Simulation summary

Calculations on an O atom (bonded to 1 Ga and 2 Zn; 2.92 Å from the defect) at an O vacancy holding one H (charge -1; as H on metal; the missing O was bonded to 2 Ga and 1 Zn; nearest metals Ga at 1.6 Å, Ga at 1.7 Å, Zn at 2.1 Å, Zn at 2.6 Å and Zn at 3.5 Å) in a-GaZnO (Ga:Zn = 1:2) with r²SCAN (remark: not checked against measurements; a learned potential made the glass; metals trap two of the electrons, and in HSE06 such forms are almost never as stable as charge +1; without the cell's charged background, about 0.2 eV higher per unit of positive charge; with the core hole its sign may differ) yield an initial-state O 1s binding energy relative to the average for oxygen in the defect-free film of -0.33 eV and an initial-state contribution to the O 1s binding energy shift, referenced to the same atom with no defect present of -0.07 eV.
With r²SCAN, we obtain for an O atom (neighbours Ga at 1.89 Å (which has 4 O), Zn at 2.04 Å (4 O), In at 2.13 Å (6 O), In at 2.44 Å (6 O)) in a-InGaZnO (In:Ga:Zn = 5:1:6) (defect-free, quenched sample 1) (remark: not checked against measurements; a learned potential made the glass) an initial-state O 1s binding energy relative to the average for oxygen in the defect-free film of 0.40 eV.
With r²SCAN, we obtain for an O atom (bonded to 1 In and 3 Zn; 3.36 Å from the defect) at an O vacancy holding two H (charge +2; as one H on metal and a hydroxyl; the missing O was bonded to 3 In and 1 Zn; nearest metals Zn at 1.9 Å, In at 2.2 Å, In at 2.2 Å, In at 2.7 Å and Zn at 3.3 Å) in a-InZnO (In:Zn = 1:1) (remark: not checked against measurements; a learned potential made the glass; the structure isn't a minimum in HSE06; without the cell's charged background, about 0.2 eV higher per unit of positive charge; with the core hole its sign may differ) an initial-state O 1s binding energy relative to the average for oxygen in the defect-free film of 0.39 eV and an initial-state contribution to the O 1s binding energy shift, referenced to the same atom with no defect present of 0.22 eV.
Calculations on an O atom (bonded to 3 In; 3.18 Å from the defect) at interstitial H (charge -1; as a hydroxyl; nearest metals Zn at 2.5 Å, In at 2.7 Å, In at 2.7 Å, Zn at 3.1 Å and In at 3.3 Å) in a-InGaZnO4 (low density, 5.24 g/cc) with r²SCAN (remark: not checked against measurements; a learned potential made the glass; it may ionize in a larger cell; metals trap two of the electrons, and in HSE06 such forms are almost never as stable as charge +1; includes a lasting rearrangement of the glass; without the cell's charged background, about 0.2 eV higher per unit of positive charge; with the core hole its sign may differ) yield an initial-state O 1s binding energy relative to the average for oxygen in the defect-free film of -0.84 eV and an initial-state contribution to the O 1s binding energy shift, referenced to the same atom with no defect present of -0.70 eV.
Calculations on an O atom (bonded to 1 In, 1 Ga and 2 Zn; 2.79 Å from the defect) at an O vacancy (charge 0; the missing O was bonded to 3 Ga; nearest metals Ga at 1.6 Å, Ga at 1.8 Å, Ga at 2.4 Å, Zn at 2.7 Å and Ga at 3.5 Å) in amorphous In-Ga-Zn oxide (In:Ga:Zn = 1:2:1) with r²SCAN (remark: not checked against measurements; a learned potential made the glass; with the core hole its sign may differ) yield an initial-state O 1s binding energy relative to the average for oxygen in the defect-free film of 0.22 eV and an initial-state contribution to the O 1s binding energy shift, referenced to the same atom with no defect present of 0.10 eV.
Calculations on an O atom (bonded to 4 Zn; 2.57 Å from the defect) at an O vacancy holding one H (charge +1; as H on metal; the missing O was bonded to 4 Zn; nearest metals Zn at 1.8 Å, Zn at 1.8 Å, Zn at 2.4 Å, Zn at 2.9 Å and Zn at 3.1 Å) in a-InZnO (In:Zn = 1:5) with r²SCAN (remark: not checked against measurements; a learned potential made the glass; without the cell's charged background, about 0.2 eV higher per unit of positive charge; with the core hole its sign may differ) yield an initial-state O 1s binding energy relative to the average for oxygen in the defect-free film of 0.27 eV and an initial-state contribution to the O 1s binding energy shift, referenced to the same atom with no defect present of 0.20 eV.
Calculations on an O atom (bonded to 2 In, 1 Ga and 1 Zn; 3.59 Å from the defect) at interstitial H (charge -1; as a hydroxyl; nearest metals Ga at 2.3 Å, Ga at 2.4 Å, Ga at 2.5 Å, In at 2.5 Å and In at 2.8 Å) in a-InGaZnO (In:Ga:Zn = 2:3:1) with r²SCAN (remark: not checked against measurements; a learned potential made the glass; it may ionize in a larger cell; metals trap two of the electrons, and in HSE06 such forms are almost never as stable as charge +1; without the cell's charged background, about 0.2 eV higher per unit of positive charge; with the core hole its sign may differ) yield an initial-state O 1s binding energy relative to the average for oxygen in the defect-free film of 0.20 eV and an initial-state contribution to the O 1s binding energy shift, referenced to the same atom with no defect present of -0.05 eV.
Calculations on an O atom (bonded to 1 In and 3 Zn; 3.05 Å from the defect) at an O vacancy holding one H (charge -1; as H on metal; the missing O was bonded to 1 In, 1 Ga and 2 Zn; nearest metals Ga at 1.7 Å, Zn at 2.1 Å, In at 2.5 Å, Zn at 2.9 Å and Zn at 3.5 Å) in a-InGaZnO (In:Ga:Zn = 4:2:3) with r²SCAN (remark: not checked against measurements; a learned potential made the glass; it may ionize in a larger cell; metals trap two of the electrons, and in HSE06 such forms are almost never as stable as charge +1; without the cell's charged background, about 0.2 eV higher per unit of positive charge; with the core hole its sign may differ) yield an initial-state O 1s binding energy relative to the average for oxygen in the defect-free film of -0.15 eV and an initial-state contribution to the O 1s binding energy shift, referenced to the same atom with no defect present of 0.25 eV.
Calculations on an O atom (bonded to 1 In, 1 Ga and 1 Zn; 1.61 Å from the defect) at interstitial H (charge -1; as a hydroxyl; nearest metals Ga at 2.5 Å, In at 2.5 Å, In at 2.6 Å, In at 2.7 Å and Zn at 2.8 Å) in amorphous In-Ga-Zn oxide (In:Ga:Zn = 1:1:4) with r²SCAN (remark: not checked against measurements; a learned potential made the glass; it may ionize in a larger cell; metals trap two of the electrons, and in HSE06 such forms are almost never as stable as charge +1; includes a lasting rearrangement of the glass; without the cell's charged background, about 0.2 eV higher per unit of positive charge; with the core hole its sign may differ) yield an initial-state O 1s binding energy relative to the average for oxygen in the defect-free film of -0.32 eV and an initial-state contribution to the O 1s binding energy shift, referenced to the same atom with no defect present of 0.12 eV.
With r²SCAN, we obtain for an O atom (bonded to 4 In; 3.51 Å from the defect) at interstitial H (charge -1; as a hydroxyl; nearest metals In at 2.7 Å, In at 2.9 Å, In at 2.9 Å, In at 3.0 Å and In at 3.2 Å) in In2O3 in the amorphous phase (remark: not checked against measurements; a learned potential made the glass; the structure isn't a minimum in HSE06; it may ionize in a larger cell; metals trap two of the electrons, and in HSE06 such forms are almost never as stable as charge +1; includes a lasting rearrangement of the glass; without the cell's charged background, about 0.2 eV higher per unit of positive charge; with the core hole its sign may differ) an initial-state O 1s binding energy relative to the average for oxygen in the defect-free film of 0.07 eV and an initial-state contribution to the O 1s binding energy shift, referenced to the same atom with no defect present of -0.05 eV.
With r²SCAN, we obtain for an O atom (bonded to 3 In; 3.07 Å from the defect) at interstitial H (charge -1; as a hydroxyl; nearest metals Ga at 2.4 Å, In at 2.8 Å, In at 2.9 Å, In at 3.1 Å and Ga at 3.1 Å) in amorphous In-Ga-Zn oxide (In:Ga:Zn = 3:2:1) (remark: not checked against measurements; a learned potential made the glass; metals trap two of the electrons, and in HSE06 such forms are almost never as stable as charge +1; includes a lasting rearrangement of the glass; without the cell's charged background, about 0.2 eV higher per unit of positive charge; with the core hole its sign may differ) an initial-state O 1s binding energy relative to the average for oxygen in the defect-free film of -0.23 eV and an initial-state contribution to the O 1s binding energy shift, referenced to the same atom with no defect present of -0.36 eV.
Calculations on an O atom (neighbours Ga at 1.80 Å (which has 4 O), Ga at 1.85 Å (4 O), Zn at 2.00 Å (4 O); 3.36 Å from the defect) at an O vacancy (charge +2; the missing O was bonded to 2 Ga and 1 Zn; nearest metals Zn at 2.6 Å, Ga at 2.9 Å, Ga at 3.0 Å, Ga at 3.1 Å and Ga at 3.2 Å) in a-GaZnO (Ga:Zn = 2:1) with r²SCAN (remark: not checked against measurements; a learned potential made the glass; without the cell's charged background, about 0.2 eV higher per unit of positive charge; with the core hole its sign may differ) yield an initial-state O 1s binding energy relative to the average for oxygen in the defect-free film of 0.08 eV and an initial-state contribution to the O 1s binding energy shift, referenced to the same atom with no defect present of 0.62 eV.
Calculations on an O atom (bonded to 2 Ga and 1 Zn; 2.07 Å from the defect) at interstitial H (charge +1; as a hydroxyl; nearest metals Ga at 2.3 Å, Zn at 2.4 Å, Zn at 2.7 Å, Zn at 2.7 Å and Ga at 3.2 Å) in a-InGaZnO (In:Ga:Zn = 1:3:2) with r²SCAN (remark: not checked against measurements; a learned potential made the glass; without the cell's charged background, about 0.2 eV higher per unit of positive charge; with the core hole its sign may differ) yield an initial-state O 1s binding energy relative to the average for oxygen in the defect-free film of 0.48 eV and an initial-state contribution to the O 1s binding energy shift, referenced to the same atom with no defect present of 0.21 eV.
Calculations on an O atom (bonded to 2 Ga and 1 Zn; 3.14 Å from the defect) at an O vacancy (charge +2; the missing O was bonded to 2 Ga and 2 Zn; nearest metals Ga at 2.5 Å, Zn at 2.6 Å, Zn at 3.0 Å, Ga at 3.1 Å and Zn at 3.1 Å) in a-GaZnO (Ga:Zn = 1:1) with r²SCAN (remark: not checked against measurements; a learned potential made the glass; without the cell's charged background, about 0.2 eV higher per unit of positive charge; with the core hole its sign may differ) yield an initial-state O 1s binding energy relative to the average for oxygen in the defect-free film of 0.34 eV and an initial-state contribution to the O 1s binding energy shift, referenced to the same atom with no defect present of 0.29 eV.
Calculations on an O atom (bonded to 2 In and 2 Ga; 2.89 Å from the defect) at an O vacancy (charge 0; the missing O was bonded to 2 In and 2 Ga; nearest metals Ga at 1.5 Å, In at 1.9 Å, In at 2.3 Å, Ga at 2.5 Å and Ga at 3.4 Å) in amorphous In-Ga oxide (In:Ga = 1:2) with r²SCAN (remark: not checked against measurements; a learned potential made the glass; with the core hole its sign may differ) yield an initial-state O 1s binding energy relative to the average for oxygen in the defect-free film of -0.17 eV and an initial-state contribution to the O 1s binding energy shift, referenced to the same atom with no defect present of -0.01 eV.
With r²SCAN, we obtain for an O atom (bonded to 4 In; 3.40 Å from the defect) at interstitial H (charge +1; as a hydroxyl; nearest metals Zn at 2.5 Å, Zn at 2.5 Å, In at 2.7 Å, In at 2.9 Å and Zn at 3.1 Å) in a-InZnO (In:Zn = 1:2) (remark: not checked against measurements; a learned potential made the glass; includes a lasting rearrangement of the glass; without the cell's charged background, about 0.2 eV higher per unit of positive charge; with the core hole its sign may differ) an initial-state O 1s binding energy relative to the average for oxygen in the defect-free film of 0.24 eV and an initial-state contribution to the O 1s binding energy shift, referenced to the same atom with no defect present of 0.10 eV.